Simulation summary

We ran r2SCAN+rVV10 on the Zn₂SnSiN₄ (120) surface (space group Pna2₁) (remark: may be polar) and found that its surface energy is 1.85 J m⁻².
We ran r2SCAN on the (001) surface of InAlF4 (space group I4/mcm) and found that its valence band maximum below the vacuum level is 5.86 eV.
We ran r2SCAN on the Mg₅Zn₂O₇ (102̄) surface (space group C2/m) and found that its surface energy is 1.02 J m⁻².
We ran HSE06 on GdLuGaAlO₆ (space group I4₁/a) (remark: without LO-TO splitting) and found that its maximum zone-center phonon frequency (no LO-TO splitting) is 795 cm-1.